Calculated properties

| Formula | Symmetry | System | expt. | Method | Remark | IP [eV] |
|---|---|---|---|---|---|---|
| scandium aluminate (100) | C2/m | 10.6 Å thick film | - | GGA-PBE | - | 7.34 |
| SSb$_2$Te$_2$ | R3m | atomically thin sheet, 1 monolayer | - | LDA | doubtful | 5.09 |
| Cs2TeCl6 | Fm-3m | (111) surface, 17.4 Å film | - | rSCAN | - | 6.17 |
| ordered Hf$_{0.5}$Zr$_{0.5}$O$_2$ (010) | Pc | 5.0 Å thick film | - | LDA | - | 7.53 |
| tin disulfide (110) | I$\bar{4}$2d | 13.0 Å thick film | SnS2 (P-3m1): ionisation energy = 6.44 eV (single crystal, 300 K, slight surface contamination, possible band bending, XPS) | HSE06@PBE | - | 7.35 |
| GaO$_3$Sc (100) | C2/m | 12.7 Å thick film | - | GGA-PBE | - | 6.49 |
| In3P2Sb | I-4m2 | (100) surface, 10.8 Å film | - | GGA-PBE | - | 4.56 |
| zinc-blende InSb | F-43m | (110) surface, 9.4 Å film | ionisation energy = 4.84 eV (single crystal, (110) face, 1x1 surface) | GGA-PBE | - | 4.57 |
| tellurite (tellurium dioxide) | - | atomically thin sheet, 1 monolayer | - | PBEsol+D3(BJ) | - | 5.62 |
| CsCl-type CsH | Pm-3m | (110) surface, 10.9 Å film | - | r²SCAN | - | 2.99 |
| platinum disulfide | P$\bar{3}$m1 | atomically thin sheet, 1 monolayer | - | GGA-PBE | - | 6.17 |
| A-type Y2O3 | P-3m1 | (11-20) surface, 5.5 Å film | - | r2SCAN+D3(BJ)-ATM | - | 3.96 |
| WMoO6 | Amm2 | sheet, 1 layer | - | revPBE | doubtful | 7.89 |
| CdZn3S2Se2 | P3m1 | (11-20) surface, 4.0 Å film | - | revPBE | - | 5.91 |
| magnesium germanium nitride (11$\bar{2}$0) | R3m | 4.8 Å thick film | - | HSE06@PBE | - | 6.01 |
| ordered Cd$_{0.5}$Zn$_{0.5}$O (11$\bar{2}$0) | P3m1 | 6.8 Å thick film | - | LDA | - | 6.23 |
| Be$_2$CdSeTe$_3$Zn (010) | Cm | 6.2 Å thick film | - | GGA-PBEsol | - | 5.55 |
| InAlPAs | P3m1 | (11-20) surface, 6.2 Å film | - | rev-vdW-DF2 | - | 5.45 |
| ordered SnS$_{1.5}$Se$_{0.5}$ | Cm | atomically thin sheet, 1 monolayer | - | LDA | doubtful | 6.46 |
| ordered InSe$_{0.5}$S$_{0.5}$ | P3m1 | atomically thin sheet, 2-layer | - | PBEsol+D3(BJ) | doubtful | 6.04 |
| titanium orthosilicate (010) | Cmmm | 12.7 Å thick film | - | GGA-PBE | - | 7.63 |
| TlSe-type thallium indium ditelluride (101) | I4/mcm | 5.4 Å thick film | - | LDA | - | 5.10 |
| CrNbO4 | I-4m2 | (100) surface, 3.9 Å film | - | HSE | doubtful: this k-mesh is coarse for a metal | 7.16 |
| AlGaNP (11$\bar{2}$0) | P3m1 | 5.2 Å thick film | - | HSE | - | 5.86 |
| Al$_2$CS (11$\bar{2}$0) | R3m | 3.4 Å thick film | - | LDA | - | 4.83 |
| zinc silicon nitride (11$\bar{2}$0) | R3m | 7.7 Å thick film | - | GGA-PBE | - | 5.52 |
| Bi2Te3 | R-3m | sheet, 3 layers | Bi2Te3 (R-3m): ionisation energy = 5.3 eV (photoemission threshold) | LDA | - | 5.19 |
| hafnia | - | (010)-oriented slab, around 8 angstroms thick, outermost hafnium swapped out for tungsten | - | GGA-PBE | - | 5.48 |
| θ-Al2O3 | C2/m | (001) surface, 10.9 Å film | - | GGA-PBEsol | - | 6.68 |
| zirconium silicate (110) | F$\bar{4}$3m | 5.8 Å thick film | - | r²SCAN | - | 5.53 |
| BrKO$_3$ (11$\bar{2}$0) | R3m | 5.9 Å thick film | - | HSEsol | - | 7.77 |
| BrClTi (100) | P4/nmm | 11.5 Å thick film | - | HSEsol | - | 5.88 |